Calculated properties

According to HSE06 + transition-state theory with r²SCAN prefactors, interstitial H in amorphous In-Zn oxide (In:Zn = 1:3) (remark: a learned potential made the glass; the activation energy is too high, to judge by measurements) has a standard deviation over samples of the activation energy of the defect's diffusivity (charge +1, 100 to 400 °C) of 0.20 eV.
At the HSE06 (relaxed in HSE06) + transition-state theory with r²SCAN prefactors level, oxygen vacancy in amorphous In–Zn–O (In:Zn = 1:1) (remark: a learned potential made the glass; not checked against measurements) shows a standard deviation over samples of the activation energy of the defect's diffusivity (charge +2, 100 to 400 °C) of 0.18 eV.
At the DD-PBE0 + transition-state theory with r²SCAN prefactors level, oxygen vacancy in amorphous InGaZnO$_{4}$ (remark: a learned potential made the glass; not checked against measurements) shows a standard deviation over samples of the activation energy of the defect's diffusivity (charge +2, 100 to 400 °C) of 0.16 eV.
At the DD-PBE0 + transition-state theory with r²SCAN prefactors level, oxygen vacancy in amorphous In–Zn–O (In:Zn = 1:2) (remark: a learned potential made the glass; not checked against measurements) shows a standard deviation over samples of the activation energy of the defect's diffusivity (charge +2, 100 to 400 °C) of 0.13 eV.
At the DD-PBE0 + transition-state theory with r²SCAN prefactors level, an O vacancy in amorphous In-Ga-Zn oxide (In:Ga:Zn = 1:3:6) (remark: a learned potential made the glass; not checked against measurements) shows a standard deviation over samples of the activation energy of the defect's diffusivity (charge +2, 100 to 400 °C) of 0.31 eV.
At the DD-PBE0 + transition-state theory with r²SCAN prefactors level, H interstitial in amorphous Ga-Zn-O (Ga:Zn = 2:1) (remark: a learned potential made the glass; the activation energy is too high, to judge by measurements) shows a standard deviation over samples of the activation energy of the defect's diffusivity (charge +1, 100 to 400 °C) of 0.12 eV.
According to r²SCAN + transition-state theory, oxygen vacancy in amorphous indium–gallium–zinc oxide (In:Ga:Zn atomic ratio 2:3:1) (remark: a learned potential made the glass; not checked against measurements) has a standard deviation over samples of the activation energy of the defect's diffusivity (charge +2, 100 to 400 °C) of 0.29 eV.
At the HISS + transition-state theory with r²SCAN prefactors level, H interstitial in amorphous In-Ga-Zn-O (In:Ga:Zn = 1:4:1) (remark: a learned potential made the glass; the activation energy is too high, to judge by measurements) shows a standard deviation over samples of the activation energy of the defect's diffusivity (charge +1, 100 to 400 °C) of 0.10 eV.
At the DD-PBE0 + transition-state theory with r²SCAN prefactors level, oxygen vacancy in amorphous indium–gallium–zinc oxide (In:Ga:Zn atomic ratio 3:1:2) (remark: a learned potential made the glass; not checked against measurements) shows a standard deviation over samples of the activation energy of the defect's diffusivity (charge +2, 100 to 400 °C) of 0.24 eV.
According to HISS + transition-state theory with r²SCAN prefactors, oxygen vacancy in amorphous indium–gallium–zinc oxide (In:Ga:Zn atomic ratio 3:1:1) (remark: a learned potential made the glass; not checked against measurements) has a standard deviation over samples of the activation energy of the defect's diffusivity (charge +2, 100 to 400 °C) of 0.33 eV.
At the HSE06 (relaxed in HSE06) + transition-state theory with r²SCAN prefactors level, oxygen vacancy in amorphous Ga–Zn–O (Ga:Zn = 1:1) (remark: a learned potential made the glass; not checked against measurements) shows a standard deviation over samples of the activation energy of the defect's diffusivity (charge +2, 100 to 400 °C) of 0.25 eV.
At the HSE06 + transition-state theory with r²SCAN prefactors level, H interstitial in amorphous Ga-Zn-O (Ga:Zn = 1:2) (remark: a learned potential made the glass; the activation energy is too high, to judge by measurements) shows a standard deviation over samples of the activation energy of the defect's diffusivity (charge +1, 100 to 400 °C) of 0.11 eV.
At the HSE06 + transition-state theory with r²SCAN prefactors level, oxygen vacancy in amorphous In–Zn–O (In:Zn = 1:5) (remark: a learned potential made the glass; not checked against measurements) shows a standard deviation over samples of the activation energy of the defect's diffusivity (charge +2, 100 to 400 °C) of 0.26 eV.
At the DD-PBE0 + transition-state theory with r²SCAN prefactors level, H interstitial in amorphous In-Zn-O (In:Zn = 5:1) (remark: a learned potential made the glass; the activation energy is too high, to judge by measurements) shows a standard deviation over samples of the activation energy of the defect's diffusivity (charge +1, 100 to 400 °C) of 0.13 eV.
According to HSE06 (relaxed in HSE06) + transition-state theory with r²SCAN prefactors, interstitial H in amorphous In-Ga-Zn oxide (In:Ga:Zn = 5:1:3) (remark: a learned potential made the glass; the activation energy is too high, to judge by measurements) has a standard deviation over samples of the activation energy of the defect's diffusivity (charge +1, 100 to 400 °C) of 0.21 eV.
At the HSE06 (relaxed in HSE06) + transition-state theory with r²SCAN prefactors level, oxygen vacancy in amorphous indium–gallium–zinc oxide (In:Ga:Zn atomic ratio 1:2:1) (remark: a learned potential made the glass; not checked against measurements) shows a standard deviation over samples of the activation energy of the defect's diffusivity (charge +2, 100 to 400 °C) of 0.24 eV.